First-principles data

HSE12s+SOC predicts that vulcanite CuTe (+1.5% biaxial strain in the (001) plane) has a calculated band gap E<sub>g</sub> of 0.00 eV.
GGA-PBEsol gives tetragonal CoFeBaP<sub>2</sub> [I-4m2] a calculated band gap E<sub>g</sub> of 0.00 eV.